Computed values

| formula | symmetry | system | theory | result |
|---|---|---|---|---|
| Nb2SiC | P63/mmc, #194 | - | LAK | near-Fermi-level density of states (DOS, window half-width ≈ 0.2 eV) 0.307 states/eV per atom |
| ordered Zr0.5Hf0.5Ga3 | P4/mmm, #123 | - | hybrid DFT (HSE06) | ΔEf -0.5 eV/atom |
| ordered In0.75Ga0.25P0.5Sb0.5 | C2, #5 | +2% isotropic strain within the (100) plane | DFT (PBEsol) | lowest zone-centre optic mode frequency (negative when imaginary) 50.35 cm^-1 |
| BaInSiH | P3m1, #156 | - | DFT (r2SCAN) | mean atomic volume 23 A^3/atom |